| Compound | System | Functional | Remark | Result |
|---|---|---|---|---|
| Ga-Zn-O in the amorphous phase (Ga:Zn at. ratio 5:1) | O atom (bonded to 3 Ga; 2.19 Å from the defect) at an O vacancy with one H 2.9 Å away (charge -1; as H on metal; the missing O was bonded to 3 Ga; the metals nearest to the vacant site are Ga at 1.6 Å, Ga at 1.6 Å, Ga at 2.1 Å, Ga at 3.4 Å and Ga at 3.4 Å) | r2SCAN | such values missed their lab check; a learned potential made the glass; metals trap two of the electrons | NQCC C_Q for ¹⁷O 5.12 MHz; electric field gradient asymmetry parameter 0.51 |
| gas-phase electron-impact dissociative ionization e + Ni(CO)<sub>3</sub>(OH<sub>2</sub>) → Ni(CO)<sub>2</sub>(OH<sub>2</sub>)⁺ + CO + 2e | - | CCSD(T)//ωB97X-D3(BJ) | not checked against measurements; a large triples correction | thermochemical threshold E<sub>th</sub>(0 K) 8.30 eV |